- Ba3Fe2O6 (I4/mmm): r²SCAN density 6.02 g cm⁻³, energy above the convex hull of competing phases -17 meV atom⁻¹, cohesive energy 5.39 eV per atom
- LiPbI<sub>3</sub>(10-1) surface (No. 11): r²SCAN+rVV10 surface energy per unit area 0.2 J m-2
- Mg3TiO4 (Pm-3m), (310) surface: r²SCAN surface energy per unit area 1.1 J m-2
- YRu<sub>3</sub>Si<sub>2</sub>(21-31) surface (No. 191): r²SCAN work function φ 4.4 eV
- Zr2Fe (I4/mcm), no spin: r²SCAN density 7.10 g cm⁻³, cohesive energy 5.30 eV per atom, Fermi-level density of states 0.791 per eV per atom
- NbRhSi (No. 62): r²SCAN+rVV10 density 8.52 g cm⁻³, energy above the convex hull of competing phases -152 meV atom⁻¹, cohesive energy 6.75 eV per atom, Fermi-level density of states 0.19 per eV per atom
- CsHgHF<sub>6</sub> (No. 8): r²SCAN bulk modulus B 18 GPa
- Mg2InSbN4 (Pmn21), O on N's site: a hydrogen-like model (on r²SCAN's band mass) (remark: a hydrogen-like estimate) depth of the defect donor level from the conduction band edge (HSE06 hybrid functional) 0.03 eV, distance of the deepest charge transition level from the closer band edge, calculated with HSE06 0.03 eV
- Sr<sub>2</sub>GaN(001) surface (No. 63): r²SCAN surface energy per unit area 0.5 J m-2
- NaV<sub>3</sub>O<sub>7</sub> (No. 1): r²SCANh enthalpy of formation -2.6 eV per atom
- Y<sub>3</sub>Co (No. 62): r²SCAN enthalpy of formation 0.0 eV per atom
- Sr<sub>2</sub>Hf<sub>3</sub>O<sub>8</sub> (No. 12): r²SCAN+rVV10 modulus of elasticity in shear 51 GPa, modulus of elasticity in tension 135 GPa
- Mg2ZnTe3 (Cc), (010) surface: r²SCAN+rVV10 E<sub>vac</sub> − E<sub>VBM</sub> 6.0 eV
- LiMg<sub>6</sub>CrO<sub>8</sub> (No. 225): HSE enthalpy of formation -2.7 eV per atom
- Ca7PbTi8O24 (I-4m2), (112) surface: r²SCAN surface energy per unit area 1.4 J m-2
- YHf2N3 (P-3m1), (10-12) surface: r²SCAN r2SCAN-calculated adsorption energy E<sub>ads</sub> for H<sub>2</sub>O -0.68 eV
- Mg<sub>6</sub>HfS<sub>8</sub> (No. 225): r²SCAN density 3.42 g cm⁻³, energy above the convex hull of competing phases 11 meV atom⁻¹, cohesive energy 4.37 eV per atom
- Mg<sub>3</sub>MnTe<sub>4</sub> (No. 115), He in an interstitial position (He<sub>i</sub>): r²SCAN E<sub>b</sub> of one added He atom -0.35 eV, lattice volume expansion due to a single helium interstitial 3.8 Å^3, difference in total cell magnetic moment (with minus without one interstitial He atom) 0.00 μB
- Ti<sub>3</sub>GeO<sub>8</sub> (No. 10): HSE theoretical bandgap 3.2 eV
- HoNiSi<sub>2</sub> (No. 63): r²SCAN cell volume per atom 16 Å³ per atom
- In<sub>2</sub>SnTe (No. 122), Li substituting for In (LiIn): the study of a defect (r²SCAN+rVV10, against HSE06's band edges) defect formation energy for a midgap Fermi level, minimized over the allowed atomic chemical potentials 1.39 eV
- LiBaYO3 (Cmcm): HSE theoretical bandgap 4.5 eV
- Nb<sub>2</sub>Ge (No. 62): r²SCAN enthalpy of formation -0.5 eV per atom
- V<sub>3</sub>Mn<sub>3</sub>Si<sub>2</sub> (No. 155): r²SCAN maximum atomic magnetic moment μ<sub>max</sub> 1.86 μB, μ_0M_s 0.31 T, spin polarization ratio at the Fermi energy (absolute value) 26 %